crystal; symmetry; method; result
tetragonal Al6 Cu1 Ga1 La2; P4mm, No. 99; r2SCAN; "density 4.73 g/cm³; energy above competing phases -2 meV/atom; cohesive energy 4.11 eV/atom; states at Fermi level 0.28 per eV per atom"
triclinic Bi17 O33 W3; P1, No. 1; r2SCAN+U; "density 9.01 g/cm³; energy above competing phases 53 meV/atom"